First-principles data

| formula | space group | system | method | remark | result |
|---|---|---|---|---|---|
| Ru | Fm-3m | Cu on Ru's site at the coherent twin boundary on (111) | r2SCAN | not checked against measurements; the reference site may not be converged | segregation energy at the site closest to the fault plane (negative = bound) 0.107 eV; E_seg at the most stable site near the fault, negative for binding -0.083 eV |
| In-N bond breaking by HCl(aq) in InN modeled as an In(OH)2(H2O)-NHIn(OH)2(H2O) cluster | - | pathway with the new ligand coordinating to the metal first, 3 additional explicit waters, preformed etchant complex at 1 mol/L | PBE0-D3(BJ)/SMD//B3LYP-D4 | this method missed its lab check; the change with temperature is unreliable; the metal has fewer neighbors than in many solids, so may react far more easily than its film; the metal may hold too few waters; ωB97M-V's barriers on metals are below measured ones; forms with a further bridge, which can be much lower, were left out | log10 of the per-bond transition state theory rate in s⁻¹ at 80 °C with 1 M preformed etchant complex 4.8 |
| titanium-doped tetragonal-phase ZrO2 (P42/nmc), doping level 6.25% of cation sites | - | epitaxially strained to the (111) plane of the polar phase at +2% biaxial strain, in its own lowest-energy orientation, single Zr30Ti2O64 SQS | LDA | the same calculation in r2SCAN+rVV10 missed its lab check; the tetragonal cell is distorted, and is tetragonal only on average | one third of the trace of the static dielectric tensor at fixed strain 43.3; static permittivity normal to the film at fixed strain, with its fourfold axis at about 55° to the film's normal 30.4; smallest eigenvalue of the static ε_r tensor at zero strain change 20.4; intermediate principal clamped static permittivity ε^S 37.7; highest principal static relative permittivity at constant strain 71.7 |
| reaction NiF* → Ni* + F* on the Ni/Si-terminated NiSi(111) surface | - | - | harmonic transition-state theory on RPBE//rev-vdW-DF2 | a bond is so stretched that an adsorbate may be little more than its pieces; no saddle was found on the path | log₁₀ of the forward rate constant k_f (s⁻¹) at 200 °C 13.0; log₁₀ of the forward rate constant k_f (s⁻¹) at 300 °C 13.1; log₁₀ of the forward rate constant k_f (s⁻¹) at 400 °C 13.1 |
| the sixth intermediate in the aqueous cleavage of the Si-N bond of Si(NH2)3-N(SiH3)2 (a cluster model of silicon nitride) by water (helped by HF) | - | 3 further explicit waters, etchant at 1 mol/L, associative path; at this point: adduct | B3LYP-D4/C-PCM | - | d(Si–N) for the bond to the leaving group 2.024 Å |
| one Pt atom on a free-standing 1H-MoS2 sheet with a MoS3 vacancy complex cut from the top side, three S neighbours of the missing Mo being absent | - | - | RPBE on r²SCAN+rVV10 geometries | not checked against measurements; leaving the opening costs more | penetration barrier through the sheet from the most stable site 1.73 eV |
| C–Au pair (neutral atoms, isolated) | - | most stable electronic state found | scalar-relativistic r²SCAN | - | ε_HOMO(R = 0.5 Å) -4.11 eV; ε_HOMO(R = 0.6 Å) -4.68 eV; ε_HOMO(R = 0.7 Å) -4.00 eV; ε_HOMO(R = 0.8 Å) -3.86 eV; ε_HOMO(R = 0.9 Å) -3.86 eV; ε_HOMO(R = 1 Å) -3.95 eV |
| a-InGaZnO4 | - | In atom (neighbours O at 2.07, 2.13, 2.14, 2.17 and 2.34 Å; nearest metal Ga at 3.28 Å; 5.01 Å from the defect) at an O vacancy (charge +1; the missing O was bonded to 1 In and 3 Zn; nearest metals Zn at 1.9 Å, Zn at 2.1 Å, In at 2.1 Å, Zn at 2.5 Å and Ga at 3.3 Å) | HSE06 on r²SCAN geometries | not checked against measurements; a learned potential made the glass; it may ionize in a larger cell; this method's Ga and In couplings were 30 to 70% too small in two measured radicals; the isotropic part lacks core polarization; this form is never the stable one in HSE06 | a_iso(¹¹⁵In) 142 MHz; smallest-magnitude principal value of the ¹¹⁵In hyperfine tensor 139 MHz; ¹¹⁵In A-tensor principal value (middle by absolute value) 140 MHz; largest-magnitude principal value of the ¹¹⁵In hyperfine tensor 146 MHz |
| wurtzite gallium nitride | P63mc, #186 | vacancy–vacancy complex (v_Ga–v_N), charge -1, spin 1/2, about C1 symmetry, nucleus: Ga with 4 N at 1.93 to 1.95 Å, 1.93 Å from the atom with the most spin | HSE06 | - | nuclear quadrupole coupling constant (NQCC) of gallium-69 -9.94 MHz; nuclear quadrupole coupling asymmetry η 0.81; Voronoi spin population of the atom -0.002 electrons; N_s↑ − N_s↓ in the atom's PAW sphere -0.005 electrons; p-projected spin magnetization within the atom's PAW sphere -0.011 electrons; d-projected spin magnetization within the atom's PAW sphere 0.010 electrons |
| gaseous BMe(NH2)2 | - | name: diamino(methyl)borane | r²SCAN-D4//ωB97X-D3(BJ) | not checked against measurements | first adiabatic ionization energy 8.74 eV |
| gas-phase dissociative ionization e⁻ + SnCl(OMe) → SnCl + OCH3⁺ (rearranged) + 2 e⁻ | - | - | ωB97M-V//ωB97X-D3(BJ) | not checked against measurements | thermochemical threshold at 0 K 10.56 eV |
| reaction Ru(acac)(CO)* → Ru(acac)* + CO* on Ru/Si-terminated CsCl-type RuSi(110) | - | acac: acetylacetonate | rev-vdW-DF2 | this method puts whole depositions too far uphill | ΔE_rxn (species adsorbed separately) 0.49 eV |
| loss of one Cl atom from adsorbed SiBr2Cl2 to the surface, forming SiBr2Cl* and Cl*, on Si-terminated TiSi2 (C54) (111) | - | - | rev-vdW-DF2 | this method missed its lab check | activation energy (E_a) relative to the adsorbed reactant state 0.52 eV; transition-state energy relative to the gas-phase reactant 0.07 eV |
| EtSH adsorbed on Si(100)-(2×1), with one H on each dimer atom | - | associative (non-dissociative) adsorption at 0.85 nm⁻² | r²SCAN+rVV10 | not checked against measurements | binding energy to the surface (negative if bound) -0.28 eV |
| acac-release step SiH3OC(CH3)(CHC(CH3)(O))* ⟶ acac* + SiH3* at the Rh(211) surface | - | acac: acetylacetonate | harmonic transition-state theory on RPBE//rev-vdW-DF2 | a bond is so stretched that an adsorbate may be little more than its pieces; the path may rise further; it probably has a faster way to split; only an estimate, as no saddle converged; further bonds break past the saddle | log₁₀(k_−1/s⁻¹), reverse step, per site with θ = 1 for each reacting adsorbate, T = 300 °C -4.1 |
| adsorbate-free W(110) | - | surface W atom (bonded to 10 W, and to Cl and Al of the adsorbate; 0.1 Å above the adsorbate-free surface's top heavy atom) beside reacted AlMe2Cl (split into C2H6Al (on W) and Cl (on W)), surface coverage 0.88 nm⁻² | r²SCAN ΔSCF on r²SCAN+rVV10 geometries | its lab check passed, but had no case like this; other products may be lower | E_B(W 4f7/2) (E_F = 0, calibrated to one experimental line) 31.24 eV; W 4f7/2 relative binding energy (substrate line set to zero) -0.15 eV; initial-state W 4f7/2 chemical shift referenced to the substrate signal 0.01 eV; final-state component of the W 4f7/2 CLS (referenced to the substrate line) -0.16 eV |
| NEt3 adsorbed on hydroxylated monoclinic HfO2(-111), with 2.3 terminal OH and 2.3 bridging OH per nm² | - | associative (non-dissociative) adsorption at 0.76 nm⁻² | RPBE-D3//r²SCAN+rVV10 | not checked against measurements | binding energy to the surface (negative if bound) -0.99 eV |
| the reaction 3 MoO2Cl2(g) + 4 H2(g) → Mo(s) + 2 MoOCl3(g) + 4 H2O(g) | - | - | RPBE//rev-vdW-DF2 | this method missed its lab check, putting depositions too far uphill | reaction energy (electronic) 0.94 eV; Gibbs free energy change at 200 °C for gaseous reactants and products each at 1 bar 1.73 eV; Gibbs free energy change at 300 °C for gaseous reactants and products each at 1 bar 1.75 eV; Gibbs free energy change at 400 °C for gaseous reactants and products each at 1 bar 1.77 eV |
| clean InN(10-10) | - | neutral Mg atom on In's site, 1.61 nm² cell | HSE06-D3(BJ)//r²SCAN+rVV10 | r2SCAN+rVV10 missed its lab check; may include the trapping of the dopant's carrier | ΔE_seg from layer 6 to the surface layer, negative when the atom prefers the surface layer -1.39 eV; total-energy difference E_2nd layer − E_6th layer -0.58 eV; E_seg (layer 6 → layer 3), negative if favorable -0.72 eV; E(layer 4) − E(layer 6) -0.46 eV |
| the gas-phase dissociative ionization e⁻ + MoO2EtCl → MoO2Et⁺ + Cl + 2 e⁻ | - | - | r²SCAN-D4//ωB97X-D3(BJ) | not checked against measurements | thermochemical threshold at 0 K 12.58 eV |
| alpha-quartz SiO2 | P3221 | vacancy of Si next to interstitial H, charge +1, spin 1, about C1 symmetry, nucleus: O with 1 O at 1.21 Å, part of the defect and with the most spin | PBEsol on HSE06 geometries | - | isotropic hyperfine interaction with the oxygen-17 nucleus -11.1 MHz; A_dip(¹⁷O) (A∥ = A_iso + 2A_dip) 45.3 MHz; ¹⁷O quadrupolar coupling constant C_Q -8.40 MHz; Voronoi spin population of the atom 1.009 electrons |
| [TeCl(OH)3(H2O)2] dissolved in water | - | octahedral coordination, spin singlet | ωB97M-V/SMD//B3LYP-D4 with 12 explicit outer waters | - | total outer-water charge (IAO) 0.13 e |
| Σ9 (114)[1-10] symmetric tilt grain boundary in CsCl-type NiAl | - | - | r2SCAN | - | largest interstitial site radius, taken to the nearest atomic centre rather than the atom's surface 1.94 Å |
| β-Si3N4(0001) with 6.0 NH2/nm² and 6.0 NH/nm² | - | band of the scissor of NH2 bonded to Hf and Si (the higher in wavenumber of 2 such; one mode per cell) at the reacting site after the step N-H* + Hf(OMe)4 → N-Hf(OMe)3* + MeOH, cell area 1.5 nm² | PBEsol | not checked against measurements; the product may have lower forms; rough, from few k-points | total in-plane IR intensity per cell (both components added) 14 km/mol |
| In–P bond oxidation in InCl2(H2O)-PH2 (InP cluster model) by aqueous Br2 | - | stepwise oxidative pathway, 1 M etchant, 3 added explicit waters | r²SCAN-D4/SMD//B3LYP-D4 | this method missed its lab check; the change with temperature is unreliable; rough, as its top isn't a saddle; the metal has fewer neighbors than in many solids, so may react far more easily than its film; the metal may hold too few waters; ωB97M-V's barriers on metals are below measured ones | log10 of the pseudo-first-order Eyring rate constant per bond in s⁻¹ at 80 °C and 1 mol/L etchant 7.0 |
| NH3* dissociation to NH2* + H* at the (211) surface of iridium | - | - | harmonic transition-state theory on rev-vdW-DF2 | this method missed its lab check on barriers | log₁₀ of the forward rate constant k_f (s⁻¹) at 200 °C 4.3; log₁₀ of the forward rate constant k_f (s⁻¹) at 300 °C 5.8; log₁₀ of the forward rate constant k_f (s⁻¹) at 400 °C 6.8; log₁₀(k_−1/s⁻¹), reverse step, per site with θ = 1 for each reacting adsorbate, T = 300 °C 0.1; log10 of the reactive sticking coefficient at 300 °C 0.0 |
| sapphire (alumina) | - | vacancy–hydrogen complex (v_O–H_i), charge -3, C1 symmetry, local vibrational mode: the 2nd highest of 3 | r2SCAN | - | kinetic energy distribution (KED) fraction for the H atom in the defect 0.96; polar angle θ of the displacement relative to c (defect H) 34 degrees |
| the gas-phase dissociative ionization e⁻ + ZnCl(NH2) → Zn(NH2) + Cl⁺ + 2 e⁻ | - | - | B2GP-PLYP-D3(BJ)//ωB97X-D3(BJ) | not checked against measurements | thermochemical threshold at 0 K 17.41 eV |
| gaseous SnMe3(iPr) | - | name: isopropyltrimethyltin | ωB97M-V//ωB97X-D3(BJ) | not checked against measurements | IE_v 8.78 eV; first adiabatic ionization energy 7.78 eV |
| gas-phase reaction HfCpCl3 + Si(OH)(OSiH3)3 → HfCp(OH)Cl2 + SiCl(OSiH3)3 | - | second reactant: a molecular model of a lone silanol; surface modeled: silica | r²SCAN-D4//ωB97X-D3(BJ) | not checked against measurements | 298 K reaction enthalpy 40.0 kJ mol⁻¹ |
| (-111)-oriented monoclinic ZrO2 after surface hydroxylation (4.5 × 10¹⁴ OH/cm² in bridging sites) | - | O atom (in C2H7NOZr; bonded to H and Zr) of the adsorbed product of the step (O)2Zr(NMe2)2* + H2O → (O)2Zr(NMe2)(OH)* + HNMe2 (earlier: Zr(NMe2)4 binds at O-H and loses NMe2 as HNMe2, then the grafted group loses NMe2 as HNMe2 to another O-H), surface coverage 0.75 nm⁻² | r²SCAN on r²SCAN+rVV10 geometries | the product may have lower forms | O Bader charge (ground state) -1.30 e; final-state partial charge on O from Bader analysis, including the charge of the core hole -0.77 e; core-hole-induced increase in the adsorbate's Bader electron count (overestimates CT) 0.28 |
| Al substituting for Ti at the coincidence interface of C54 TiSi2(001) with two sheets of graphene | - | most stable site, one solute atom per 0.59 nm², matched at 1:4 surface cells, rotated by 0.1°, graphene strained by -2.8% and -3.4%, with a the shortest axis and c the longest | r²SCAN+rVV10 | an idealized interface, with no sites tried inside the graphene | shortest Al–Si interatomic distance involving the solute 2.54 Å; shortest Al–Ti interatomic distance involving the solute 2.70 Å; shortest Al–C interatomic distance involving the solute 3.47 Å; net Bader charge of the Al solute 1.36 e; V_Vor(Al solute) 17.7 Å3 |